PBE+D3 gives P<sub>Se</sub> (site 2 of 3) in BiSb<sub>3</sub>Se<sub>3</sub>Te<sub>3</sub> (space group Cm, no. 8) (1 in 9) (remark: doubtful: it includes the strain energy of another functional's geometry) a substitution energy E<sub>sub</sub> of 1.29 eV.
PBE gives SiTa<sub>2</sub> (space group Fm-3m, no. 225) a unit-cell edge length a of 6.047 angstrom.
PBE predicts that the (11-20) surface plane of Mg<sub>4</sub>Se<sub>3</sub>Te (space group R3m, no. 160) (8.7 Å film) has a surface energy per unit area of 0.37 J/m2.
LDA gives the (001) surface of MoGe2 (space group Pnma) (17.1 Å film) a mean density of states in a window of roughly ±0.2 eV centred on E<sub>F</sub> of 0.317 states/eV per atom.
r2SCAN+rVV10 gives a sheet of MoSe<sub>4</sub>Ta (space group Cm, no. 8) (1 layer) a ΔE<sub>f</sub> of -0.75 eV atom⁻¹.
rev-vdW-DF2 predicts that neutral Te<sub>Nb</sub> in NbTe<sub>4</sub>W (space group P-6m2, no. 187) (24-atom cell) has a mean density of states in a window of roughly ±0.4 eV centred on E<sub>F</sub> of 0.410 states/eV per atom.
WC gives the (11-20) surface plane of AlBN<sub>2</sub> (space group P3m1, no. 156) (5.7 Å film) a conduction band minimum below the vacuum level of 2.67 eV.
PBE gives Cl<sub>4</sub>PtRb<sub>2</sub> (space group P4/mmm, no. 123) a calculated width of the largest electronic gap close to E<sub>F</sub> of 1.784 eV and a calculated electronic gap between occupied and empty levels of 1.784 eV.
PBE predicts that P<sub>S</sub> in S<sub>2</sub>Sn (space group I4<sub>1</sub>/amd, no. 141) (1 in 16) (remark: doubtful) has a calculated width of the largest electronic gap close to E<sub>F</sub> of 0.303 eV. In the lab, undoped S2Sn (hexagonal, P-3m1) shows a band gap of 2.22 eV (300 K).
PBEsol gives a sheet of Al<sub>2</sub>H<sub>2</sub>O<sub>3</sub>S (remark: doubtful) a conduction band minimum below the vacuum level of 1.24 eV.
PBEsol gives the (100) surface plane of MoSi<sub>4</sub>W (space group Cmmm, no. 65) (4.6 Å film) (remark: doubtful: it includes the strain energy of another functional's geometry) a surface energy per unit area of 2.48 J/m2.
HSE06@PBE gives the (010) surface plane of GeN<sub>4</sub>Si<sub>2</sub> (space group P2<sub>1</sub>/m, no. 11) (4.4 Å film) a calculated direct band gap of 2.022 eV.